Computed values

When an O atom (in C7H5CoO2; bonded to C; accepting an H bond from O) of reacted CoCp(CO)2 (inserted into a surface Si-O bond) on dried amorphous SiO₂ surface with strained, exposed Si and a free OH density of 1.4 nm⁻² (surface coverage 0.69 nm⁻²) is calculated with HSE06 ΔSCF on r2SCAN+rVV10 geometries (remark: its lab check passed, but had no case like this; one small patch, and a learned potential made the glass; the surface is metastable, as it has a lower form; other products may be lower), the core-level O 1s binding energy (from the vacuum level of the adsorbate-free surface, calibrated to one measured line) is 539.75 eV and the core-level O 1s binding-energy shift (relative to the substrate's own line) is 1.59 eV.
When the surface reaction SiH₃I* → SiH₃* + I* on the Si-terminated IrSi(011) surface (axes b < a < c) is calculated with harmonic transition-state theory on optB88-vdW//rev-vdW-DF2 (remark: the same calculation in rev-vdW-DF2 missed its lab check on barriers; the saddle has no imaginary mode on a rigid slab; it probably has a faster way to split; the saddle is mainly another motion than the bond's breaking), the log10 of the forward rate constant in s⁻¹ (200 °C) is 11.7, the log10 of the forward rate constant in s⁻¹ (300 °C) is 11.8, the log10 of the forward rate constant in s⁻¹ (400 °C) is 11.9, the log10 of the backward rate constant in s⁻¹ (300 °C, per site at unit coverages) is -0.4 and the log10 of the reaction probability per collision from the gas (300 °C) is 0.0.